Calculated properties

Within GW (G0W0@HSE06), Ge2Zn3O5 (Cm) is found to have a theoretical minimum direct band gap of 3.932 eV.
Within vdW-DF3-opt1, Ca3SnSe4 (P4/mmm) (at 1 GPa) is found to have a theoretical minimum direct band gap of 0.323 eV.
BiAlF6 (R-3) (at 4 GPa) was studied in hybrid DFT (HSE06), where its theoretical minimum direct band gap equals 7.063 eV.
Within r²SCANh, MgV2O6 (C2/m) (-2.4% biaxial strain in the (010) plane) is found to have a theoretical minimum direct band gap of 4.017 eV.
Within DFT (r2SCAN), InAl2NAs2 (Imm2) (-2.25% biaxial strain in the (100) plane) is found to have a theoretical minimum direct band gap of 0.779 eV.
PbF4 (Fdd2) (on the lattice of ZrF4) was studied in r²SCAN0, where its theoretical minimum direct band gap equals 4.788 eV.
cubic FeS2 (at 10 GPa) was studied in SCAN, where its theoretical minimum direct band gap equals 1.152 eV.
Ca3SiO5 (P-43m) was studied in DFT (r2SCAN), where its theoretical minimum direct band gap equals 3.982 eV.
Within HISS, CuCd2GaS4 (I-4) is found to have a theoretical minimum direct band gap of 2.457 eV and a harmonic mean of the directional hole effective masses of 0.495 m0.
Within HISS+SOC, Na2CdCl4 (Cmmm) is found to have a theoretical minimum direct band gap of 6.052 eV.
double perovskite Sr2AlTaO6 (Fm-3m) was studied in r²SCANh, where its theoretical minimum direct band gap equals 5.032 eV.
CsBrCl2 (R-3m) was studied in vdW-DF-cx, where its theoretical minimum direct band gap equals 2.324 eV.